{"formula": "Ca2SnS4", "sg": "P-4", "xc": "r2SCAN+rVV10", "computed bandgap energy [eV]": 2.3, "experiment": "Ca2SnS4 (orthorhombic): band gap 2.32 eV"}
{"formula": "Ca1 Mg4 P6 Zn4(0001)", "sg": "P-3m1, trigonal", "xc": "r2SCAN", "surface energy [J/m2]": 0.6}